{"compound": "Si₀.₅Ge₀.₅(100)-(2×1) with its dimer atoms each bearing one H", "system": "etch step (*Ge)2(*SiH)GeH + H2O(g) + H2O(g) → (*Ge)2(*SiH)Ge(OH) + H2(g) + H2O(g) (H2O replacing H, with a second H2O as the proton's relay), 1.22 nm² cell", "method": "r2SCAN+rVV10", "remark": "one random arrangement of the alloy", "r(Ge-O) at the TS, bond formed [angstrom]": 1.94, "r(O-H) at the TS, bond formed [angstrom]": 1.15, "H-H distance at the transition state (a bond that the reaction forms) [Å]": 1.11, "O–H distance at the saddle point, shorter of two bonds broken by the reaction [angstrom]": 1.15, "O–H distance at the saddle point, longer of two bonds broken by the reaction [angstrom]": 1.27, "germanium-hydrogen distance in the transition-state geometry, for the bond that breaks [angstrom]": 1.84}
{"compound": "Ge(111) with a monolayer of H (one on each outermost Ge atom)", "system": "etch step (*Ge)3GeH + H2O(g) → (*Ge)2GeH(OH) + *GeH (H2O breaking the Ge-Ge back bond), 1.25 nm² cell", "method": "r2SCAN+rVV10", "Ge-O distance at the transition state (a bond that the reaction forms) [Å]": 1.92, "Ge-H distance at the transition state (a bond that the reaction forms) [Å]": 1.73, "oxygen–hydrogen separation in the transition state for the bond that breaks [angstrom]": 1.25, "scissile Ge–Ge bond length in the transition-state geometry [angstrom]": 3.40, "lower bound on the imaginary frequency of the transition state [cm^-1]": 786}